Calculated properties

formula; case; functional; remark; surface-normal component of the infrared intensity per cell [km/mol]
OH-terminated α-cristobalite SiO₂(101) with 4.9 single Si-OH groups per nm²; band of the Si-O stretch of OH bonded to Hf and Si (one mode per cell) at the reacting site after the step Hf-O-H* + Ti(OMe)4 → Hf-O-Ti(OMe)3* + MeOH (earlier: HfCl4 binds at O-H and loses Cl as HCl, then H2O replaces the grafted group's Cl with OH, releasing HCl (three times)), 1.6 nm² supercell; rev-vdW-DF2; "not checked against measurements; the product may have lower forms"; 44